Simulation summary

[r²SCAN] interstitial O in amorphous In-Zn oxide (In:Zn = 2:1), at a site where it rests at charge 0 as a peroxide ion, with O bonded to In at 2.21 Å, In at 2.27 Å, In at 2.27 Å, and O bonded to In at 2.09 Å, In at 2.36 Å, In at 2.64 Å, Fermi level at the conduction band minimum, against ½O2 (remark: a learned potential made the glass; not checked against measurements, and a related check on crystals missed; one site in one model; includes a lasting rearrangement of the glass): energy required to form the defect in charge state -2 = -0.51 eV
[optB88-vdW//rev-vdW-DF2] CH3CCHC(CH3)O on the Al/Cu-terminated (101) facet of the θ phase of CuAl2 (remark: the same calculation in rev-vdW-DF2 missed its lab check; the surface itself rearranges): formation energy taking CH4(g), H2O(g) and H2(g) as reference states = 4.01 eV
[rev-vdW-DF2] Al(Me-amd)(C2H5)/RuAl(110) (Al/Ru termination), Me-amd: N,N'-dimethylacetamidinate (remark: this method missed its lab check): formation energy referenced to solid Al and gas-phase CH4, NH3 and H2 = 2.61 eV
[HSE] interstitial C near the SiO2/4H-SiC interfaces on both polar faces (model 3), 3.6 Å into the 4H-SiC from interface 2, the C face, (000-1), of 4H-SiC against SiO2, bonded to 1 C + 3 Si at charge +2, bonded to 1 C + 3 Si at charge -2, Fermi level at the VBM of 4H-SiC, against graphite (remark: one site in one model; includes a wider rearrangement of the stack; not converged with the cell's size; its depth differs with its charge; not checked against measurements): formation energy of the -2 charge state = 10.05 eV